We ran r²SCAN+rVV10 on CdIn2GeAs4 [I-4] and found that its mass density is 5.59 g/cm³, its energy relative to competing phases is 20 meV atom⁻¹, its cohesive energy is 3.09 eV atom⁻¹ and its N(EF) is 0.00 per eV per atom.
We ran r²SCAN+rVV10 on Bi2Ge2S5 [P21/m] and found that its mass density is 5.66 g/cm³, its energy relative to competing phases is 60 meV atom⁻¹ and its cohesive energy is 3.50 eV atom⁻¹.
We ran r²SCAN+rVV10 on orthorhombic Ga2TeF4 [Cmcm, orthorhombic] and found that its mass density is 4.35 g/cm³, its energy relative to competing phases is 143 meV atom⁻¹ and its cohesive energy is 3.92 eV atom⁻¹.
When La3B2 [P4/mbm] is calculated with r2SCAN, the mass density is 5.94 g/cm³, the cohesive energy is 5.14 eV atom⁻¹ and the N(EF) is 0.52 per eV per atom.
Experimentally, MgSe (Fm-3m) has a density of 4.21 g/cm³ (rock salt). Experimentally, MgSe (phase not stated) has a cohesive energy of 662 kJ/mol, or 3.43 eV per atom (heats of formation). When rock-salt MgSe [Fm-3m] is calculated with r²SCAN+rVV10, the mass density is 4.23 g/cm³ and the cohesive energy is 3.73 eV atom⁻¹.
We ran r2SCAN on monoclinic Nb3In [P2/m, monoclinic] and found that its mass density is 8.67 g/cm³, its cohesive energy is 5.44 eV atom⁻¹ and its N(EF) is 0.857 per eV per atom.
When monoclinic IrTeF7 [C2, monoclinic] is calculated with r²SCAN+rVV10, the mass density is 5.63 g/cm³, the energy relative to competing phases is 115 meV atom⁻¹ and the cohesive energy is 3.66 eV atom⁻¹.
When triclinic Bi2VO4 [P-1, triclinic] is calculated with r²SCAN+U+rVV10, the mass density is 7.78 g/cm³, the energy relative to competing phases is 49 meV atom⁻¹ and the N(EF) is 0.05 per eV per atom.
When tetragonal Rh4Ga2P [P4/mmm, tetragonal] is calculated with r2SCAN, the mass density is 9.98 g/cm³, the energy relative to competing phases is 128 meV atom⁻¹, the cohesive energy is 5.05 eV atom⁻¹ and the N(EF) is 0.26 per eV per atom.
We ran r2SCAN on monoclinic BaSn2O5 [C2/m, monoclinic] and found that its mass density is 6.38 g/cm³, its energy relative to competing phases is 99 meV atom⁻¹ and its cohesive energy is 4.99 eV atom⁻¹.
Measurements on CoS (P63/mmc) find a density of 5.95 g/cm³ and a cohesive energy of 4.1 eV per atom. We ran r2SCAN on cubic cobaltous sulfide [Pa-3, cubic] and found that its mass density is 4.51 g/cm³ and its cohesive energy is 4.18 eV atom⁻¹.
We ran r2SCAN on Ce2MnN3 [Immm] and found that its mass density is 7.60 g/cm³, its energy relative to competing phases is -108 meV atom⁻¹, its cohesive energy is 5.74 eV atom⁻¹ and its N(EF) is 0.70 per eV per atom.